Calculations on a (1 0 1) slab of Zn5Pd4Hf (P4/mmm, No. 123) (12.1 Å thick layer) with DFT-r2SCAN yield a ⟨dNN⟩ of 2.592 angstrom, a distance between the top and bottom atomic planes of the slab of 11.13 angstrom and a min. internuclear distance of 2.521 angstrom. With DFT-PBEsol, we obtain for a (110)-cut slab of ZnCd2Se3 (~8 Å slab cut parallel to {21-30} of the hexagonal parent structure, with Te occupying the outermost Se sites) a ⟨dNN⟩ of 2.502 angstrom, a thickness between the outermost atoms of 8.022 angstrom and a nearest-neighbour distance from a substitution site to the rest of the slab of 2.612 angstrom. With DFT-PBEsol, we obtain for a (010) film of Ni3AsS (about 13 Å thick (on the ordered crystal's own axes), with O for the outermost S) a ⟨dNN⟩ of 2.104 angstrom, a thickness between the outermost atoms of 10.97 angstrom and a nearest-neighbour distance from a substitution site to the rest of the slab of 1.866 angstrom. With DFT-r2SCAN, we obtain for a (0 1 0) slab of IrLaCa2 (Pnma, No. 62) (9.6 Å thick layer) a ⟨dNN⟩ of 2.859 angstrom, a distance between the top and bottom atomic planes of the slab of 8.121 angstrom and a min. internuclear distance of 2.706 angstrom. With DFT-HSE06, we obtain for a (1 1 0) slab of VGeO4 (I4_1md, No. 109) (8.9 Å thick layer) a ⟨dNN⟩ of 1.818 angstrom, a distance between the top and bottom atomic planes of the slab of 8.518 angstrom and a min. internuclear distance of 1.757 angstrom. With DFT-PBEsol, we obtain for a (110)-cut slab of Al4CoRh5 (ca. 8 Å thick, outermost aluminum exchanged for copper) a ⟨dNN⟩ of 2.486 angstrom, a thickness between the outermost atoms of 6.377 angstrom and a nearest-neighbour distance from a substitution site to the rest of the slab of 2.563 angstrom. Calculations on a (11-20) slab of WC-type tantalum mononitride (7.3 Å thick layer) with DFT-r2SCAN yield a ⟨dNN⟩ of 2.144 angstrom, a distance between the top and bottom atomic planes of the slab of 5.703 angstrom and a min. internuclear distance of 2.055 angstrom. Calculations on a (0 0 1) slab of Pt2Th (I4/mmm, No. 139) (7.2 Å thick layer) with DFT-r2SCAN yield a ⟨dNN⟩ of 2.894 angstrom, a distance between the top and bottom atomic planes of the slab of 4.405 angstrom and a min. internuclear distance of 2.858 angstrom.